Simulation summary

MS1 run on TiPo (space group P63/mmc), (10-10) surface, 12.9 Å film finished: density of states within about 0.2 eV of the Fermi level = 0.851 states/eV per atom
rev-vdW-DF2 run on SnIn2Te4 (space group C2/m) finished: density of states within about 0.4 eV of the Fermi level = 0.356 states/eV per atom
PBEsol run on orthorhombic TaAlB (1 0 0) (space group No. 63), 4.9 Å thick finished: work function = 4.66 eV
r2SCAN run on InVSe2 (space group P-6m2), Cd substituting for In, 1 in 9 finished: lattice constant a = 3.331 Å, lattice constant c = 8.979 Å, mean distance from the doped site to its 8 nearest neighbours = 3.205 Å, change in volume per atom = -0.839 %
PBEsol run on tetragonal HfWO4 (1 0 0) (space group No. 129), 5.3 Å thick (remark: doubtful: the cells may differ in a second way, such as a distortion that only some of them made, so their differences needn't come from the stated change) finished: surface energy = 1.81 J/m²
PBEsol run on cubic Ta7Mo (space group No. 229) finished: density of states within about 0.4 eV of the Fermi level = 1.200 states/eV per atom
PBEsol run on rhombohedral NiAgCu2 (11-20) (space group No. 166), 5.2 Å thick finished: surface energy = 1.67 J/m²
PBEsol run on tetragonal Fe2RhNi9 (space group No. 123), neutral rhodium monovacancy (V_{Rh}), 48-atom simulation cell, with respect to the elemental phases finished: formation energy = 1.20 eV